First-principles data

Q: What does SevenNet-0 (machine-learned potential) give for Sc3Ru2Ni [P4/mmm]?
A: The atomic volume is 16.4 Å³ per atom.

Task: estimate the r2SCAN result for Y2AlN3 [Immm] (biaxial ε∥ = +2.4%, (010) plane).
Answer: atomic volume 13.1 Å³ per atom